First-principles data

Within r²SCAN+rVV10, In2PbS4 [Pnma] is found to have a hydrogenic acceptor binding energy of 8.2 meV, an acceptor Bohr radius of 16.1 angstrom, a hydrogenic donor binding energy of 4.4 meV, an orbit radius of a donor electron in the hydrogenic model of 29.9 angstrom and a total (electronic + ionic) dielectric constant ε0 for screening of a point charge of 53.9.
Within r²SCAN, AlNaSe2 [I-42d] is found to have a hydrogenic acceptor binding energy of 243.66 meV, an acceptor Bohr radius of 4.1 angstrom, a hydrogenic donor binding energy of 69.51 meV, an orbit radius of a donor electron in the hydrogenic model of 14.0 angstrom and a total (electronic + ionic) dielectric constant ε0 for screening of a point charge of 7.5.
CdAg2SiTeSe3 [Cm] was studied in r²SCAN+rVV10, where its hydrogenic acceptor binding energy equals 143.4 meV, its acceptor Bohr radius equals 4.7 angstrom, its hydrogenic donor binding energy equals 14.6 meV, its orbit radius of a donor electron in the hydrogenic model equals 46.4 angstrom and its total (electronic + ionic) dielectric constant ε0 for screening of a point charge equals 10.6.
Li3SeF [Pm-3m] was studied in r²SCAN, where its hydrogenic acceptor binding energy equals 49.06 meV, its acceptor Bohr radius equals 7.6 angstrom and its total (electronic + ionic) dielectric constant ε0 for screening of a point charge equals 18.6.